Computed values

Q: What does PBEsol give for the (11-20) surface of NiAs-type NbS [P63/mmc] (4.9 Å film) (remark: doubtful)?
A: The density of states within about 0.2 eV of the Fermi level is 0.842 states/eV per atom.